Compound, Space group, System, Method, Remark, Result
Hf2ZrGa3Al6, "Fmmm, orthorhombic", under biaxial strain of -0.8% in the (001) plane, PBEsol, -, lowest optical phonon at the zone centre (negative if imaginary) 77.34 cm⁻¹
MgTi3N, "Pm-3m, cubic", -, r²SCAN+SOC, -, formation energy -0.79 eV per atom
SrCaS2, R-3m, +2% biaxial strain in the (10-10) plane, HSE06+BSE, -, binding energy of the lowest direct exciton 0.395 eV; energy of the lowest bright exciton 3.655 eV; refractive index at 589 nm with excitons 2.349
Pb2Se3S, Fmm2, -, r2SCAN, -, volume 26.4 Å³ per atom
MgYSiGe2, "P3m1, trigonal", -, HSE06, -, calculated band gap 0.00 eV
ordered In0.75Al0.25As0.25Sb0.75, "R3m, rhombohedral", -, HISS, -, electron effective mass 0.06 electron masses
Ti2GaGe3, "Amm2, orthorhombic", "under biaxial strain of +2.4% in the (001) plane, other dimensions fixed", HSEsol, "doubtful: the k-mesh, or the interpolation on it, may be too coarse", density of states within about 0.2 eV of the Fermi level 0.253 states/eV per atom
ScNiF6, "R-3, rhombohedral", -, optB86b-vdW, -, density of states within about 0.2 eV of the Fermi level 0.561 states/eV per atom; spin polarisation near the Fermi level 99.98 %; largest spin moment on one atom 0.808 μB
Mg2La3Zn, "Cmmm, orthorhombic", -, SG4, -, volume 28.2 Å³ per atom
MgHfAg2, Fm-3m, -, LAK, -, volume 19.5 Å³ per atom
Ga3NP2, "Imm2, orthorhombic", -, MACE-MPA-0 (machine-learned potential), -, formation energy -0.32 eV per atom
Sn2NbS3Se3, P3m1, at 2 GPa, r²SCAN+D3(BJ), -, volume 22.1 Å³ per atom